First-principles data

According to r2SCAN+rVV10, trigonal KPbYBr$_{6}$ (P$\bar{3}$1c) has an ab-plane hole mass of 5.7 m_0 and a hole effective mass along [001] of 7.0 m_0. At the r2SCAN+U+rVV10 level, MnGeO2 (P21) shows a m$_{h}$* (DOS) of 2.8 m_0, a valence band effective density of states N$_{v}$ at room temperature of 1.2e+20 cm⁻³ and a VB1–VB2 splitting in the spin channel of the VBM of 0.00 eV. At the HSE06 hybrid DFT level, monoclinic TlMnF$_{4}$·H$_{2}$O (C2/c) shows a maximum absolute site-projected moment within Mn spheres of 3.29 μB. In the lab, TlMnF4(H2O) (phase not stated) shows an ordered moment of 3.39 μB (powder, for Mn, neutron diffraction). According to r2SCAN meta-GGA, orthorhombic Ca$_{2}$ZnAs$_{2}$ (Ibam) has a 44 component of the elastic stiffness tensor in Voigt notation of 31.4 GPa, a 55 component of the elastic stiffness tensor in Voigt notation of 39.5 GPa and a 66 component of the elastic stiffness tensor in Voigt notation of 33.9 GPa. At the r2SCAN meta-GGA level, monoclinic SrCa$_{2}$F$_{7}$ (C2/m) shows a Bader volume averaged over Sr sites of 15.8 Å^3, a Bader volume averaged over Ca sites of 11.7 Å^3 and a Bader volume averaged over F sites of 15.1 Å^3. At the r2SCAN meta-GGA level, rhombohedral LaRh$_{2}$Bi (R$\bar{3}$m) shows a La 5d projected DOS at the Fermi level (states/eV per La atom) of 0.43, a La 4f projected DOS at the Fermi level (states/eV per La atom) of 0.076, a Rh 4d projected DOS at the Fermi level (states/eV per Rh atom) of 0.68, a Bi 6s projected DOS at the Fermi level (states/eV per Bi atom) of 0.016 and a Bi 6p projected DOS at the Fermi level (states/eV per Bi atom) of 0.52. At the r2SCAN meta-GGA level, monoclinic Co$_{3}$Ni$_{2}$Ir$_{4}$ (C2/m) shows a Fermi-level density of states of 0.95 per eV per atom. According to r2SCAN meta-GGA, trigonal CaGa$_{2}$Si$_{2}$ (P$\bar{3}$m1) has a theoretical VBM–CBM gap of 0.00 eV. At the r2SCAN meta-GGA level, orthorhombic BaYNi$_{10}$ (Pmmm) shows a Fermi-level density of states of 0.77 per eV per atom. At the r2SCAN meta-GGA level, cubic SrLaMg$_{2}$ (Fm$\bar{3}$m) shows a plasma energy ħω_p of 3.49 eV, an rms band velocity at the Fermi level of 4.25 ×10⁵ m/s and a resistivity–mean free path product (ρλ) of 17.8 ×10⁻¹⁶ Ω m². At the r2SCAN+rVV10 level, rhombohedral Tl$_{4}$U$_{3}$PuSe$_{8}$ (R$\bar{3}$m) shows a saturation magnetization of 0.34 T and a spin polarization ratio at the Fermi level of 100 %. At the r2SCAN meta-GGA level, orthorhombic Hf$_{2}$ZrIrAu$_{2}$Ga$_{3}$ (Amm2) shows a mean Bader charge on hafnium atoms of 1.78 e, a mean Bader charge on zirconium atoms of 1.72 e, a mean Bader charge on iridium atoms of -1.86 e, a mean Bader charge on gold atoms of -2.00 e and a mean Bader charge on gallium atoms of 0.19 e.